First-principles data

According to TPSSh, CdO (F-43m) (at 9 GPa) has a computed band gap of 0.4 eV. In the lab, CdO (rocksalt, Fm-3m) at ambient pressure shows a band gap of 0.84 eV (300 K, indirect).
At the DFT (r2SCAN) level, Bi2TlO4F (C2/m) shows a lowest optical phonon at the zone centre (negative if imaginary) of 50.73 cm⁻¹, a mean electronic relative permittivity of 5.913 and a long-wavelength refractive index (mean over directions) of 2.432.
According to AM05, CsRbNaAlH6 (F-43m) (+0.5% biaxial strain in the (001) plane) has an energy relative to the unstrained cell of 0.100 meV/atom and a mean in-plane stress, positive in tension of 0.216 GPa.
According to DFT (LDA), PdSnTe4 (C2/m) (on the lattice of PdSnSe4) has a density of states within about 0.2 eV of the Fermi level of 0.486 states/eV per atom.